Task: estimate the RPBE result for NiRu₃Y₂ (No. 166) (+1% biaxial strain in the (11-20) plane).
Answer: D(E) averaged from about 0.2 eV below to about 0.2 eV above E_F 0.732 states/eV per atom

Q: What does DFT-r2SCAN give for Ti2HgC2 (P4mm) (-0.75% uniaxial strain along [110])?
A: The D(E) averaged from about 0.2 eV below to about 0.2 eV above E_F is 0.252 states/eV per atom.

Task: estimate the DFT-PBE result for MoS₆W (No. 123).
Answer: D(E) averaged from about 0.2 eV below to about 0.2 eV above E_F 0.659 states/eV per atom

Task: estimate the DFT-PBE result for CdH₄Pb (No. 123) (at 2 GPa).
Answer: D(E) averaged from about 0.2 eV below to about 0.2 eV above E_F 0.104 states/eV per atom

Task: estimate the TPSS result for B2 nickel monoaluminide (No. 221).
Answer: D(E) averaged from about 0.2 eV below to about 0.2 eV above E_F 0.401 states/eV per atom and average band velocity magnitude at E_F 7.580 10⁵ m/s

Q: What does r²SCAN+D3(BJ) give for CGePbS (No. 156) (-1.5% biaxial strain in the (0001) plane) (remark: doubtful)?
A: The D(E) averaged from about 0.2 eV below to about 0.2 eV above E_F is 0.072 states/eV per atom.

Task: estimate the RPBE result for CoFePd (No. 156) (+2% uniaxial strain along [0001]).
Answer: D(E) averaged from about 0.2 eV below to about 0.2 eV above E_F 1.211 states/eV per atom, average band velocity magnitude at E_F 2.417 10⁵ m/s, spin polarization near E_F -74.58 % and highest spin moment of any atom 2.761 μ_B

Q: What does DFT-PBEsol give for RuSiZr (No. 189) (+1% biaxial strain in the (11-20) plane)?
A: The D(E) averaged from about 0.2 eV below to about 0.2 eV above E_F is 0.452 states/eV per atom, the elastic strain energy is 3.155 meV atom⁻¹ and the ⟨σ_∥⟩ (tension positive) is 3.546 GPa.

Q: What does DFT-PBE give for Ge (R-3) (at 8 GPa)?
A: The D(E) averaged from about 0.2 eV below to about 0.2 eV above E_F is 0.129 states/eV per atom and the ΔH relative to the diamond-cubic phase is 28.40 meV atom⁻¹.

Task: estimate the DFT (LDA) result for PbAl2SnO6 (P-3m1).
Answer: D(E) averaged from about 0.2 eV below to about 0.2 eV above E_F 0.106 states/eV per atom

Task: estimate the DFT-r2SCAN result for zirconium ditelluride (ZrTe₂) (No. 164) (+3% biaxial strain in the (0001) plane).
Answer: D(E) averaged from about 0.2 eV below to about 0.2 eV above E_F 0.204 states/eV per atom and average band velocity magnitude at E_F 4.235 10⁵ m/s

Q: What does r²SCAN+rVV10 give for Br₂Cu₂Se (No. 47) (at 4 GPa)?
A: The D(E) averaged from about 0.2 eV below to about 0.2 eV above E_F is 0.758 states/eV per atom.